Simulation summary

Task: estimate the r2SCAN+U result for monoclinic Ni5O6 (space group C2/m, monoclinic).
Answer: bulk over shear modulus 1.84, longitudinal sound speed 6.82 km/s, transverse sound speed 3.83 km/s, mean sound speed 4.26 km/s, Debye temperature 597 K and minimum lattice thermal conductivity 1.8 W/(m K)

Task: estimate the DFT (r2SCAN) result for monoclinic Ga2Zn8Ni (space group C2/m, monoclinic).
Answer: wavelength (dip in reflectance) 580 nm and reflectance (dip in reflectance) 70 %